{"formula": "a free-standing (010) film of 6 cation layers cut from polar orthorhombic (Pca21) ZrO2", "case": "polar axis c, with 1 × (O replaced by 2 Cl) on each face per 27 Å² cell", "xc": "LDA on r2SCAN+rVV10 geometries", "remark": "not checked against measurements", "surface energy (mean of both faces, relative to the crystal and free HCl and H2O at 0 K) [J/m²]": 0.86, "energy relative to the bulk monoclinic (P21/c) phase and free HCl and H2O at 0 K [meV per cation]": 280.3, "energy of the crystal that it was cut from relative to the bulk monoclinic (P21/c) phase [meV per cation]": 40.1, "energy change from the bare film (per O replaced by 2 Cl, taking up HCl and giving off H2O, negative if favorable) [eV]": -1.787, "magnitude of the difference between its faces' vacuum levels [eV]": 0.00}
{"formula": "a free-standing (-111) film of 5 cation layers cut from monoclinic (P21/c) HfO2", "case": "with 1 NH3 taken up on each face per 44 Å² cell", "xc": "r2SCAN on r2SCAN+rVV10 geometries", "remark": "not checked against measurements", "surface energy (mean of both faces, relative to the crystal and free NH3 at 0 K) [J/m²]": 0.81, "energy relative to the bulk monoclinic (P21/c) phase and free NH3 at 0 K [meV per cation]": 219.8, "energy change from the bare film (per NH3 taken up, negative if favorable) [eV]": -1.235}
{"formula": "unsupported 7-cation-layer Hf0.5Zr0.5O2 (011) slab cleaved from the antipolar Pbca phase", "case": "indexed on a 10.0 × 5.2 × 5.1 Å cell, Hf and Zr in alternate planes, bare", "xc": "one-shot HSE06 on r2SCAN+rVV10 orbitals and geometries", "remark": "not checked against measurements", "surface energy (mean of both faces) [J/m²]": 1.68, "energy relative to the bulk monoclinic (P21/c) phase [meV per cation]": 602.8, "energy of the crystal that it was cut from relative to the bulk monoclinic (P21/c) phase [meV per cation]": 54.8}
{"formula": "free-standing rock-salt (Fm-3m) MgO(110) slab with 10 cation layers", "case": "2×2 cell, with 7 H2O taken up on each face per 50 Å² cell", "xc": "r2SCAN on r2SCAN+rVV10 geometries", "remark": "the same calculation in r2SCAN+rVV10 missed its lab check", "surface energy (mean of both faces, relative to the crystal and free H2O at 0 K) [J/m²]": -1.10, "energy change from the bare film (per H2O taken up, negative if favorable) [eV]": -1.600}